{"formula": "Al2 Co1 Ni5", "sg": "I4/mmm", "xc": "HSE", "remark": "doubtful", "compression modulus [GPa]": 184}
{"formula": "Ga1 I1 O6 Sn1", "sg": "P312", "xc": "SevenNet-l3i5 (machine-learned potential)", "compression modulus [GPa]": 81}
{"formula": "Na2 S1 Sb2 Se1 Te2", "sg": "P1", "xc": "PET-OMAD-S (machine-learned potential)", "compression modulus [GPa]": 21}
{"formula": "Cd1 Mg5 S4 Te2", "sg": "P3m1", "xc": "SevenNet-0 (machine-learned potential)", "compression modulus [GPa]": 44}
{"formula": "Ta4GaC2As", "sg": "P-6m2", "xc": "MACE-MPA-0 (machine-learned potential)", "compression modulus [GPa]": 208}
{"formula": "Au1 Ba1 Sb1 Sr1", "sg": "F-43m", "xc": "GGA-PBEsol", "compression modulus [GPa]": 40}
{"formula": "Al3 Mn1 Ni2", "sg": "P4/mmm", "xc": "PET-OMat-S (machine-learned potential)", "compression modulus [GPa]": 154}
{"formula": "ZrTi3Pb2O4", "sg": "Amm2", "xc": "GGA-PBEsol", "remark": "doubtful", "compression modulus [GPa]": 89}
{"formula": "N5 Ta1 W4", "sg": "P-6m2", "xc": "MACE-MPA-0 (machine-learned potential)", "compression modulus [GPa]": 441}
{"formula": "Ag2 Mg1 Y1", "sg": "Fm-3m", "xc": "r²SCAN", "compression modulus [GPa]": 72}
{"formula": "Ag3 I4 Li1", "sg": "I-42m", "xc": "GFN1-xTB (tight binding)", "compression modulus [GPa]": 38}
{"formula": "Ge5 Sb3", "sg": "Pm-3m", "xc": "HSEsol", "compression modulus [GPa]": 75}
{"formula": "Ca1 Ir2 Nb1 Ti1", "sg": "I-4m2", "xc": "PET-OMat-S (machine-learned potential)", "compression modulus [GPa]": 134}
{"formula": "VTaNbC3", "sg": "Imm2", "xc": "PET-OMat-S (machine-learned potential)", "compression modulus [GPa]": 286}
{"formula": "Cd1 H6 Mg1 Sr1", "sg": "P312", "xc": "PET-OMat-S+D3(BJ) (machine-learned potential)", "compression modulus [GPa]": 38}
{"formula": "Al2 Cu2 S3 Se1", "sg": "Pm", "xc": "GGA-PBEsol", "compression modulus [GPa]": 13}
{"formula": "Co1 Ni1 Ru2 Y8", "sg": "P422", "xc": "GGA-PBEsol", "compression modulus [GPa]": 74}
{"formula": "Pd1 Pt7 Si4", "sg": "I-42m", "xc": "GGA-PBEsol", "compression modulus [GPa]": 225}
{"formula": "C1 Hf2 N3 Ta2", "sg": "Cmmm", "xc": "GGA-PBEsol", "compression modulus [GPa]": 300}
{"formula": "As1 La2 Te1", "sg": "R-3m", "xc": "GGA-PBEsol", "compression modulus [GPa]": 66}
{"formula": "Cd3 Hg2 S4 Se1", "sg": "R3m", "xc": "MACE-MPA-0 (machine-learned potential)", "compression modulus [GPa]": 47}
{"formula": "Ge1 Si5 Ta2 V1", "sg": "C2", "xc": "GGA-PBEsol", "compression modulus [GPa]": 187}
{"formula": "Ca1 O4 W1", "sg": "P2/c", "measured": "Ca1 O4 W1 (tetragonal, I41/a): bulk modulus = 80.54 GPa (293 K, Hill average of measured adiabatic single-crystal elastic constants)", "xc": "r²SCAN", "compression modulus [GPa]": 84}
{"formula": "Al1 O6 Sr2 V1", "sg": "Fm-3m", "xc": "GGA-PBEsol", "compression modulus [GPa]": 186}